formula  space group  theory  result
CsSbZn  #194  r2SCAN meta-GGA  high-frequency dielectric constant ε∞ 9.30
H4InO4Rb  #5  r²SCAN, of the electrons alone, at long wavelengths  index of refraction 1.653; optical birefringence 0.017
Na7Co3Al4O14  C2/m  r²SCAN+rVV10  average volume per atom 9.2 Å³ per atom
In2LiNb2Re  #123  GGA-PBEsol  magnetic moment 0.00 Bohr magnetons per atom